When the (10-17) surface of RbScPo2 (space group R-3m) is calculated with r2SCAN, the surface energy is 0.28 J/m². When the monoclinic K$_{2}$WO$_{4}$ (11$\bar{1}$) surface (space group C2/m, no. 12) is calculated with r2SCAN+U, the surface energy is 0.28 J/m². We ran r2SCAN on the (102) surface of BaZn2Sb2 (space group Pnma) (remark: perhaps lowered by a distortion) and found that its surface energy is 0.50 J/m². When the (10-12) surface of CaMg2Bi2 (space group P-3m1) is calculated with r2SCAN, the surface energy is 0.55 J/m². When the trigonal MgBe$_{2}$N$_{2}$ (0001) surface (space group P$\bar{3}$m1, no. 164) is calculated with r2SCAN+rVV10, the surface energy is 1.67 J/m². We ran r2SCAN on the monoclinic HgGa$_{2}$Se$_{3}$ (30$\bar{1}$) surface (space group P2$_{1}$/m, no. 11) and found that its surface energy is 0.12 J/m². We ran r2SCAN on the (110) surface of Zr (space group Fm-3m) and found that its surface energy is 1.74 J/m². Measurements on Zr (α (hcp), P63/mmc) find a mean surface energy of 1.9 J/m². When the tetragonal Na$_{3}$PS$_{4}$ (110) surface (space group P$\bar{4}$2$_{1}$c, no. 114) is calculated with r2SCAN (remark: perhaps lowered by a distortion), the surface energy is 0.34 J/m².